When Mg replacing Si at the (211) twin in C11b-structured WSi2 (one impurity atom per 0.85 nm²) is calculated with r2SCAN (remark: not checked against measurements), the segregation energy at the most stable site, relative to a substitutional site in bulk WSi2 (negative = favorable segregation) is -1.20 eV.